DFT results

crystal	theory	remark	result
P42/nmc Zn3P2(100) on I-42d ZnSnP2(110)	r2SCAN+rVV10	-	work of separation (WoS) 1.68 J m⁻²; shortest interfacial contact distance 2.30 angstrom; interface dipole potential -0.0220 eV
film of LuPd(110) on IrO₂(110)	r2SCAN+rVV10	-	work of separation (WoS) 4.17 J m⁻²; shortest interfacial contact distance 2.12 angstrom; ΔΦ (LuPd relative to IrO₂) -2.60 eV
film of IrGe₄(101̄1) on Al(100)	r2SCAN+rVV10	-	work of separation (WoS) 1.69 J m⁻²; shortest interfacial contact distance 2.45 angstrom; ΔΦ (IrGe₄ relative to Al) 0.362 eV
film of NbSe₂(0001) on hexagonal MoTe₂(0001)	r2SCAN+rVV10	this method failed a lab check: work of separation	work of separation (WoS) 0.403 J m⁻²
film of TaB₂(101̄1) on Sn(101)	r2SCAN+rVV10	-	work of separation (WoS) 1.61 J m⁻²; shortest interfacial contact distance 2.41 angstrom; ΔΦ (TaB₂ relative to Sn) 0.231 eV
film of Ac(100) on Ba₃P₂O₈(0001)	r2SCAN+rVV10	this method failed a lab check: work of separation	work of separation (WoS) 0.393 J m⁻²
Fm-3m Li3Sb(110) on I-42d CuGaSe2(110)	r2SCAN+rVV10	-	work of separation (WoS) 0.732 J m⁻²; shortest interfacial contact distance 2.51 angstrom; interface dipole potential -0.553 eV
TiN(001) on Ta2C(01−12) (anti-CdI2 structure)	r2SCAN+rVV10	-	interfacial cleavage energy 2.27 J m⁻²; adhesion energy W_ad (capped at twice the metal's surface energy) 2.27 J m⁻²; contact angle 74.0 degrees; interface spacing 2.15 angstrom
Cu(111) on top of BaO-ended BaSnO₃(001)	r2SCAN+rVV10	this method failed a lab check: a work of adhesion's change between two substrates	interfacial cleavage energy 0.630 J m⁻²; adhesion energy W_ad (capped at twice the metal's surface energy) 0.631 J m⁻²; contact angle 131 degrees
film of YH₂(110) on HfSiO₄(101)	r2SCAN+rVV10	this method failed a lab check: work of separation	work of separation (WoS) 2.21 J m⁻²
film of YGe₃(001) on Cu(110), coincidence cell 3	r2SCAN+rVV10	-	work of separation (WoS) 2.42 J m⁻²; shortest interfacial contact distance 2.35 angstrom; ΔΦ (YGe₃ relative to Cu) -0.351 eV
Pm-3m BaZrO3(110) on I-42m Cu2ZnGeS4(110)	r2SCAN+rVV10	-	work of separation (WoS) 1.12 J m⁻²; shortest interfacial contact distance 1.89 angstrom; interface dipole potential -1.49 eV